Computed values

| Compound | Symmetry | System | Theory | Remark | Result | experimental value |
|---|---|---|---|---|---|---|
| AuCu2In | I-4m2 | V_Au×, 36-site supercell | r²SCAN+SOC | - | density of states within about 0.4 eV of the Fermi energy 0.296 states/eV per atom | - |
| InGa2B2P5(11-20) | R3m | 7.3 Å slab | r²SCAN+D3(BJ)-ATM | - | E_vac − E_CBM 4.39 eV | - |
| Mg5Zn | R32 | - | r²SCAN | - | unit-cell parameter a 5.347 angstrom; length of lattice vector c 15.11 angstrom | - |
| AgNiO2 | - | (001) film, about 7 Å thick (on the ordered crystal's own axes), with Cu for the outermost Ag | GGA-PBEsol | - | density of states within about 0.2 eV of the Fermi energy 0.392 states/eV per atom; spin polarization around the Fermi energy 57.88 %; maximum atom-resolved spin moment 0.896 μB | - |
| Ti2AlC(11-20) | R3m | 7.6 Å slab | HSE | - | calculated energy gap 0.00 eV | bulk Ti2AlC (MAX phase, P63/mmc): band gap 0 eV (a metal, no gap) |
| Ti2TaGe6 | C222 | - | PET-OMAD-S (machine-learned potential) | - | VRH shear modulus G 90.63 GPa; VRH Young's modulus 221.0 GPa; polycrystalline Poisson's ratio ν (Hill average) 0.219; polycrystalline longitudinal sound velocity 5.465 km/s; transverse elastic wave velocity in the polycrystal 3.278 km/s; ΘD (elastic) 432.2 K | - |
| HfZrPtSe6 | Cm | - | rVV10 | - | average volume per atom 24.7 Å³ per atom | - |
| Hf3TiN4 | Cmmm | - | GGA-PBEsol | - | density of states within about 0.4 eV of the Fermi energy 0.363 states/eV per atom | - |
| HfZr5Al2N2 | Amm2 | - | r²SCAN | - | D_calc 6.855 g/cm³; mean distance to the closest neighbouring atom 2.390 angstrom; unit-cell parameter a 8.937 angstrom; lattice parameter b 3.364 angstrom; length of lattice vector c 11.55 angstrom; average distance d_avg from Hf to the 2 nearest atoms 2.270 angstrom | - |
| WInO4(010) | Cmmm | 3.5 Å slab | HSEsol | - | work function 4.19 eV | - |
| SnO2 | P-3m1 | freestanding sheet, 2-layer-thick film | r²SCAN+D3(BJ) | - | ionisation energy 8.67 eV | SnO2 (P42/mnm): ionisation energy 7.9 eV (valence band maximum relative to vacuum) |
| Y2Au2Sn | P42/mnm | (100) surface, 11.7 Å film | r²SCAN | - | mean distance to the closest neighbouring atom 2.937 angstrom; slab thickness between the outermost nuclei 10.18 angstrom; closest atom–atom distance 2.856 angstrom | - |
| In7P3As4 | R3 | Ge substituting for As (site 2 of 2), 1 in 8 | DD-r²SCANH | doubtful | total magnetic moment per cell 1 μB | - |
| CaPb | P4/mmm | - | PET-OMAD-S (machine-learned potential) | - | average volume per atom 28.7 Å³ per atom | - |
| Ga6NSb2PAs2 | Pm | - | PET-OMAD-S (machine-learned potential) | doubtful: the cell and its end members may not have kept one structure | mixing enthalpy with respect to Pm Ga6NP3As2 and Pm Ga6NSb3As2 23.96 meV/atom | - |
| MgSnC2O6 | R-3 | neutral Sn vacancy, 40-atom cell | GGA-PBEsol | - | calculated max. energy gap near EF 1.808 eV; calculated energy gap between occupied and unoccupied states 1.808 eV | - |
| Ag | Im-3m | - | rSCAN | - | density of states within about 0.4 eV of the Fermi energy 0.267 states/eV per atom | - |
| CaIn2Ir4Sn4 | - | (001) film, about 14 Å thick (on the ordered crystal's own axes), with Si for the outermost Sn | GGA-PBEsol | - | work function 4.81 eV | - |
| A15 V3Au | - | Cd_V, substituted fraction x = 1/24 | r²SCAN+SOC | - | density of states within about 0.4 eV of the Fermi energy 1.217 states/eV per atom | - |
| Sn2Si3C2Ge3 | C2 | neutral Ge-on-C antisite, 30-atom cell | r²SCAN | - | average outward breathing displacement of the defect's nearest neighbours 0.355 angstrom; maximum atomic displacement in the host lattice 0.372 angstrom | - |
| CaMg2MnSe4 | Fmmm | Bi substituting for Se (next to 1 Ca, 4 Mg and 1 Mn), 1 in 16 | PBEsol+U | - | total magnetic moment per cell 1.001 μB; maximum atom-resolved spin moment 4.547 μB | - |
| Ba3SiO | Imma | V_O×, 30-site supercell | GGA-PBEsol | doubtful: the moment doesn't fit the electron count, so bands are partly filled on this k-mesh | total magnetic moment per cell 0.889 μB; maximum atom-resolved spin moment 0.026 μB | - |
| CdZnS2 | P-4m2 | V_Cd×, 32-site supercell | DD-RSH-CAM | doubtful | calculated max. energy gap near EF 2.542 eV; total magnetic moment per cell 0.000 μB; maximum atom-resolved spin moment 0.075 μB | - |
| NbW2Mo(110) | Fm-3m | 11.2 Å slab | r²SCAN | - | density of states within about 0.2 eV of the Fermi energy 0.655 states/eV per atom | - |